Crystal	Functional	Remark	Result
CCHCCHCHCHCO(ads) → CHCHCHCCHC(ads) + CO(ads) on Rh(111)	r2SCAN+rVV10//rev-vdW-DF2	the same calculation in rev-vdW-DF2 missed its lab check; the slab's lower magnetic state isn't used	activation energy from the adsorbed reactant 0.83 eV
the reaction HN(CH3)2* → N(CH3)2* + H* on Si-terminated HfSi(210) (axes b < c < a)	RPBE//rev-vdW-DF2	-	activation energy from the adsorbed reactant 1.15 eV; transition-state level on the energy profile, with the gas-phase reactant as zero 0.36 eV